{"formula": "CH₂C(CH)NCH on Si-terminated CoSi₂(111)", "xc": "rev-vdW-DF2", "shortest C–Si bond length between adsorbate and surface [Å]": 1.86, "shortest C–Co bond length between adsorbate and surface [Å]": 2.11, "adsorbate C–H bond length [Å]": 1.10, "longest C-N bond length in the adsorbate [Å]": 1.39, "longest C-C bond length in the adsorbate [Å]": 1.49}
{"formula": "amorphous In-Ga-Zn oxide (In:Ga:Zn = 1:1:2)", "case": "Zn atom (bonded to 3 O; 2.45 Å from the defect) at interstitial H (charge -1; as a hydroxyl; nearest metals Ga at 2.3 Å, Zn at 2.4 Å, Zn at 2.5 Å, Ga at 2.6 Å and In at 2.8 Å)", "xc": "r²SCAN", "remark": "not checked against measurements; a learned potential made the glass; metals trap two of the electrons, and in HSE06 such forms are almost never as stable as charge +1; includes a lasting rearrangement of the glass; without the cell's charged background, about 0.2 eV higher per unit of positive charge; with the core hole its sign may differ", "ΔE_B(Zn 1s, initial state) with respect to the pristine-film Zn average [eV]": 1.02, "change in the atom's initial-state Zn 1s binding energy on introducing the defect [eV]": 0.31}
{"formula": "TiC (titanium carbide)", "sg": "Fm-3m", "case": "point defect Cu_{Ti}, chemical potentials bounded by the elemental phases or spontaneous vacancy formation, competing compounds not considered", "xc": "RPBE on r2SCAN geometries", "remark": "not checked against measurements", "E_sol(Cu), Ti-rich, μ_Cu = E_bulk(Cu) [eV]": 4.93, "E_sol(Cu), C-rich, μ_Cu = E_bulk(Cu) [eV]": 4.43}
{"formula": "amorphous form of InGaZnO₄", "case": "O atom (bonded to 2 In, 1 Ga and 1 Zn; 2.79 Å from the defect) at interstitial H (charge +1; as a hydroxyl; nearest metals Zn at 2.2 Å, Zn at 2.4 Å, Zn at 2.7 Å, In at 2.7 Å and In at 2.9 Å)", "xc": "LAK on r2SCAN geometries", "remark": "such values missed their lab check; a learned potential made the glass", "¹⁷O C_Q [MHz]": -3.30}
{"formula": "amorphous Ta2O5 with 4.7 OH per nm²", "case": "reaction Ru(tmm)(CO)3 → Ru(tmm)(CO)2* + CO (Ru(tmm)(CO)3 = tricarbonyl(trimethylenemethane)ruthenium) at a full inhibitor layer of bis(dimethylamino)dimethylsilane (bound by SiMe2(NMe2)2 + H* → SiC4H12N* + C2H7N; 3.1 per nm²), less one molecule per cell,, 1.27 nm² cell", "xc": "HSE06-D3(BJ)//r2SCAN+rVV10", "remark": "not checked against measurements; one patch of a glass that a learned potential made; other bonds change too; the slab has a lower form", "E_TS − E(separated reactants) [eV]": 1.33, "activation barrier from the adsorbed state [eV]": 1.89, "change in transition-state energy due to the inhibitor (inhibited − uninhibited, most favorable site on each) [eV]": 0.68, "energy change of reaction from isolated reactants to adsorbed products [eV]": 1.02, "reaction energy including product desorption, relative to the separated reactants [eV]": 1.14}
{"formula": "rutile TiO2 with 4 Al for Ti and 2 O vacancies in 8 formula units", "case": "lowest arrangement found, stress-free, space group P1, the ideal rutile cell's axes a ≤ b, single domain at 0 K and fixed strain", "xc": "GGA-PBEsol", "remark": "the same calculation in r2SCAN+rVV10 missed its lab check; the rutile cell is probably only metastable; undoped rutile TiO2 comes out much too soft", "ΔD/(ε_0 ΔE) along b between E = ±1 MV/cm": 27.5, "ΔP_b at 1 MV/cm (stiffer polarity) [μC/cm²]": 2.32, "energy stored per unit volume in a 1 MV/cm field along the stiffer of the ±b directions [J/cm³]": 1.16, "b-axis polarization induced by a 1 MV/cm field of the softer polarity [μC/cm²]": 2.38, "stored energy density U under an electric field of 1 MV/cm in the more polarizable sense along b [J/cm³]": 1.20}
{"formula": "m-Hf₀.₅Zr₀.₅O₂ (001) slab in vacuum (P21/c, 6 cation layers)", "case": "Hf/Zr alternating plane by plane, after adsorption of 2 H₂O per side per 27 Å² cell", "xc": "one-shot HSE06 on r2SCAN+rVV10 orbitals and geometries", "remark": "not checked against measurements; sensitive to the arrangement of H; the k-mesh can miss a band edge", "bulk-based electron affinity of the surface with the higher vacuum level [eV]": 1.68, "E_vac − E_CBM(bulk) at the face with the lower vacuum level [eV]": 1.43}
{"formula": "amorphous In-Ga-Zn-O (In:Ga:Zn = 2:1:1)", "case": "O atom (bonded to 3 In and 1 Ga; 2.68 Å from the defect) at an O vacancy holding one H (charge +1; as H on metal; the missing O was bonded to 1 In and 2 Ga; nearest metals Ga at 1.8 Å, In at 2.0 Å, Ga at 2.7 Å, Zn at 3.2 Å and In at 3.3 Å)", "xc": "r²SCAN", "remark": "such values missed their lab check; a learned potential made the glass; the sign means little, as η is near 1", "¹⁷O C_Q [MHz]": -3.26, "asymmetry parameter η of the electric field gradient tensor": 0.96}
{"formula": "amorphous In-Ga-Zn-O (In:Ga:Zn = 2:1:3)", "case": "Zn atom (bonded to 4 O; 3.06 Å from the defect) at interstitial H (charge -1; as a hydroxyl; nearest metals Zn at 2.4 Å, Zn at 2.5 Å, In at 2.6 Å, In at 2.6 Å and In at 2.7 Å)", "xc": "HSE06 on r2SCAN geometries", "remark": "such values missed their lab check; a learned potential made the glass; metals trap two of the electrons, and in HSE06 such forms are almost never as stable as charge +1; includes a lasting rearrangement of the glass", "nuclear quadrupole coupling constant C_Q of ⁶⁷Zn [MHz]": 13.5}
{"formula": "reaction Mo((CH3)3CN)2Cl2* + BH2* → Mo((CH3)3CN)2Cl* + BH2Cl* on Mo(110)", "xc": "harmonic transition-state theory on rev-vdW-DF2", "remark": "this method missed its lab check on barriers", "log10 of the forward rate constant in s⁻¹ at 200 °C, per site at unit coverages": 2.2, "log10 of the forward rate constant in s⁻¹ at 300 °C, per site at unit coverages": 3.9, "log10 of the forward rate constant in s⁻¹ at 400 °C, per site at unit coverages": 5.1, "log10 of the reverse reaction rate per site in s⁻¹ at unit coverages and 300 °C": 11.1}
{"formula": "Ga-doped ZnO (P63mc, 6.25% of Zn sites substituted, 2.6×10²¹ cm⁻³)", "case": "periodic neutral impurities, r2SCAN lattice of the undoped host, spin-orbit coupling neglected", "xc": "r²SCAN", "remark": "not checked against measurements", "free-electron density normalized to the dopant density (n/N_dop)": 1}
{"formula": "SiCl₂* → SiCl* + Cl* on Co/Si-terminated CoSi(100)", "xc": "harmonic transition-state theory on rev-vdW-DF2", "remark": "this method missed its lab check on barriers; the saddle has no imaginary mode on a rigid slab", "decadic logarithm of the forward rate coefficient in s⁻¹ at 200 °C": 10.0, "decadic logarithm of the forward rate coefficient in s⁻¹ at 300 °C": 10.5, "decadic logarithm of the forward rate coefficient in s⁻¹ at 400 °C": 10.8, "log10 of the reverse reaction rate per site in s⁻¹ at unit coverages and 300 °C": 9.8, "base-10 logarithm of the reactive sticking coefficient at 300 °C": 0.0}
{"formula": "Cr/h-BN free-standing monolayer with a pentagon-heptagon grain boundary, tilt angle 21.8°, homoelemental N-N bonds (one Cr atom)", "xc": "r2SCAN+rVV10", "remark": "this method missed its lab check", "binding energy at the global-minimum site with respect to the free atom, positive if bound [eV]": 1.75, "energy at the penetration transition state, referenced to the free atom [eV]": 0.80, "energy of the Cr atom at its global minimum site, bulk Cr as reference [eV]": 2.00, "formation energy of the pass-through transition state, referenced to bulk Cr [eV]": 4.55, "most favourable site energy, adatom on the perfect sheet taken as zero [eV]": -1.49, "saddle-point energy for permeation through the sheet, relative to an adatom on the pristine sheet [eV]": 1.06}
{"formula": "diamond cubic silicon", "sg": "Fd-3m", "case": "Zn_{Si}–Zn_{Si} complex, charge +1, spin 1/2, about C2h symmetry, nucleus: Si with 4 Si at 2.35 to 2.36 Å, 5.9 Å from the atom with the most spin, mean of 4 alike", "xc": "r2SCAN on HSE06 geometries", "remark": "probably depends on the cell's size; sensitive to the k-mesh", "N↑ − N↓ in the atom's Voronoi cell [electrons]": 0.007}
{"formula": "AlH₂(CH₃)* → AlH₂* + CH₃* on Al-terminated θ-CuAl₂(001)", "xc": "r2SCAN+rVV10//rev-vdW-DF2", "remark": "the same calculation in rev-vdW-DF2 missed its lab check", "activation energy from the adsorbed reactant [eV]": 0.51, "saddle-point energy with respect to the gaseous reactant [eV]": -1.64}
{"formula": "unmodified Cu₂O (111) surface", "case": "ordered monolayer of C6H6O (R-OH → RO* + H*, R = phenyl, H* on a surface anion), surface density 3.23 molecules per nm², 1 in each cell", "xc": "rev-vdW-DF2", "remark": "not checked against measurements; a non-stoichiometric surface may be more stable; includes a rearrangement of the surface", "average reaction energy per adsorbate (uncoated surface and gas as reference, negative = favourable) [eV]": -1.33, "area-normalized reaction energy with respect to the uncoated substrate and the vapor (negative values favorable) [eV/nm²]": -4.3}
{"formula": "C out-diffusion at Si-terminated NbSi₂(10-12)", "case": "1.0 C atoms/nm², from the most stable subsurface site within 2.15 Å of the surface to the most stable surface site", "xc": "r2SCAN+rVV10 + harmonic transition-state theory on rescaled rev-vdW-DF2 geometries and vibrations", "remark": "not checked against measurements; a host atom moved far off its site", "log₁₀ k (T = 200 °C, k in s⁻¹)": 5.8, "log₁₀ k (T = 300 °C, k in s⁻¹)": 7.1, "log₁₀ k (T = 400 °C, k in s⁻¹)": 8.0}
{"formula": "a-Si₃N₄ with an areal density of 4.3 per nm² for NH₂ and 4.3 per nm² for NH", "case": "reaction N-H* + Hf(NMe2)4 → N-Hf(NMe2)3* + HNMe2 (Hf(NMe2)4 = tetrakis(dimethylamido)hafnium) at a full inhibitor layer of dichlorodimethylsilane (bound by SiMe2Cl2 + H* → SiC2H6Cl* + HCl; 2.6 per nm²), 1.16 nm² of surface per supercell", "xc": "r2SCAN+rVV10", "remark": "not checked against measurements; its edge-sharing tetrahedra may be unusually reactive; one patch of a glass that a learned potential made; the slab has a lower form", "E_TS − E(separated reactants) [eV]": 1.01, "activation barrier from the adsorbed state [eV]": 1.78, "change in transition-state energy due to the inhibitor (inhibited − uninhibited, most favorable site on each) [eV]": 1.92, "energy change of reaction from isolated reactants to adsorbed products [eV]": 0.86, "reaction energy including product desorption, relative to the separated reactants [eV]": 0.33}
{"formula": "amorphous In-Ga-Zn-O (In:Ga:Zn = 1:3:2)", "case": "O atom (bonded to 2 Ga and 1 Zn; 2.44 Å from the defect) at interstitial H (charge +1; as a hydroxyl; nearest metals Ga at 2.4 Å, Zn at 2.5 Å, Zn at 2.8 Å, Zn at 2.9 Å and Zn at 2.9 Å)", "xc": "LAK on r2SCAN geometries", "remark": "such values missed their lab check; a learned potential made the glass", "¹⁷O C_Q [MHz]": 4.87}
{"formula": "a vacancy of Se beside a vacancy of Se in the same plane in free-standing monolayer SnSe (puckered)", "xc": "rev-vdW-DF2", "remark": "one charge is never the lowest in HSE06 (negative U); such values missed their lab check", "(0/-) level relative to the valence band maximum [eV]": 0.83, "(0/-) level's depth below the conduction band minimum [eV]": 0.19, "ε(0/-1) − E_vac [eV]": -3.71}
{"formula": "Si2ON2", "sg": "Cmc21", "case": "P on O's site, in the growth that favours it most, with chemical potentials relative to the elements of -0.11 eV for P and -4.54 eV for O", "xc": "r2SCAN with HSE06 band edges", "remark": "not converged with the cell's size; not checked against measurements", "charge-state +1 formation energy (E_F at the VB maximum) [eV]": 1.38, "charge-state 0 formation energy (E_F at the VB maximum) [eV]": 2.53, "charge-state -1 formation energy (E_F at the VB maximum) [eV]": 5.59, "formation energy with the Fermi level at midgap [eV]": 2.28}
{"formula": "NH3 adsorbed on N/Ti-terminated TiN(100)", "xc": "optB88-vdW//rev-vdW-DF2", "remark": "the same calculation in rev-vdW-DF2 missed its lab check on binding energies", "adsorption free energy in the harmonic approximation at 200 °C and 10 Pa [eV]": 0.23, "adsorption free energy in the harmonic approximation at 300 °C and 10 Pa [eV]": 0.44, "adsorption free energy in the harmonic approximation at 400 °C and 10 Pa [eV]": 0.65}
{"formula": "lutetium adatom on a (001)-oriented, Lu/Si-terminated surface of CrB-structure LuSi", "case": "non-reconstructed surface", "xc": "PBEsol + transition-state theory with r2SCAN vibrations", "remark": "the same calculation in r2SCAN missed its lab check on pure metals' adatoms; this ideal face wouldn't be stable in equilibrium", "log10 of the defect diffusion coefficient along [100] in cm²/s at 300 °C": -14.0, "log10 of the surface mass-transport diffusivity δD (cm³/s) at 100 °C along [100], stoichiometric crystal": -48.7, "log10 of the surface mass-transport diffusivity δD (cm³/s) at 300 °C along [100], stoichiometric crystal": -35.0, "log10 of the surface mass-transport diffusivity δD (cm³/s) at 400 °C along [100], stoichiometric crystal": -31.2}
{"formula": "indium-doped wurtzite GaN (16.7% of cation sites)", "case": "(0001) film, equibiaxial strain +2%, one SQS realization (Ga₄₀In₈N₄₈), single polarization domain", "xc": "r²SCAN", "remark": "not checked against measurements", "C11 [GPa]": 297, "C12 [GPa]": 100, "C13 [GPa]": 88, "C33 [GPa]": 320, "C44 [GPa]": 90}
{"formula": "Σ51 (551)[1-10] symmetric tilt grain boundary in bcc W", "xc": "PBEsol + Landauer transport", "remark": "the same calculation in r2SCAN missed its lab check", "RA product [fΩ m²]": 1.09, "mean probability of electron backscattering at the interface [%]": 49.2, "Landauer–Büttiker conductance per unit area [×10¹⁵ S/m²]": 0.4532}
{"formula": "monoclinic (P21/c) HfO₂ with Y on 3.12% and Sc on 3.12% of cation sites and compensating vacancies on 1.56% of O sites", "case": "fully relaxed Hf₃₀YScO₆₃ supercell, one special quasi-random structure", "xc": "r²SCAN", "remark": "not checked against measurements", "ε_∞ (mean)": 4.50}
{"formula": "polar o-HfO₂ with 6.25% of the cations replaced by Te", "case": "fully relaxed Hf₃₀Te₂O₆₄ supercell, one special quasi-random structure", "xc": "r2SCAN+rVV10", "effective coordination number of Te": 4.6, "mean interatomic distance from Te to its bonded neighbors [Å]": 2.066, "effective coordination number of Hf": 6.8, "mean interatomic distance from Hf to its bonded neighbors [Å]": 2.134, "effective coordination number of O": 3.4, "mean interatomic distance from O to its bonded neighbors [Å]": 2.130}
{"formula": "the gas-phase reaction Ti(NMe2)3(Me-amd) → Ti(NMe2)3 + Me-amd", "case": "Me-amd: N,N'-dimethylacetamidinato", "xc": "ωB97M(2)//PBE0-D3(BJ)", "remark": "not checked against measurements", "bond dissociation enthalpy at 298 K [kJ mol⁻¹]": 395.0}
{"formula": "amorphous In-Zn oxide (In:Zn = 1:1)", "case": "interstitial H (charge 0; with a neutral H atom or a hole on O)", "xc": "HSE06 on r2SCAN geometries", "remark": "not checked against measurements; a learned potential made the glass; such forms are almost never the stable ones; most sites ionize in HSE06", "standard deviation of the full EPR spectrum due to In, Ga and H hyperfine coupling, averaged over 10 sites [mT]": 20.1, "minimum standard deviation of the full EPR spectrum due to In, Ga and H hyperfine coupling among 10 sites [mT]": 15.2, "second-moment width √M_2 of the whole EPR spectrum from In, Ga and H hyperfine couplings (highest of 10 sites) [mT]": 29.7, "1σ variation in the total rms hyperfine broadening of the ESR spectrum by In, Ga and H nuclei over 10 sites [mT]": 5.2}
{"formula": "reaction SiH₂(CF₃)(g) + e⁻ → SiH(CF₃)(g) + H⁻(g)", "xc": "ωB97M-V//ωB97X-D3(BJ)", "remark": "not checked against measurements", "thermochemical threshold E_th(0 K) [eV]": 1.94}
{"formula": "gas-phase dissociation Htfac → CF3C(OH)CHC(O)CH2 + H", "case": "parent molecule: trifluoroacetylacetone (enol)", "xc": "r2SCAN-D4//ωB97X-D3(BJ)", "remark": "not checked against measurements", "dissociation energy at 0 K [eV]": 3.84}
{"formula": "gaseous AlMe2(NHMe2)", "case": "name: (dimethylamine)dimethylaluminium", "xc": "ωB97M-V//ωB97X-D3(BJ)", "remark": "not checked against measurements", "electron affinity E(optimized neutral) − E(optimized anion) [eV]": 0.29}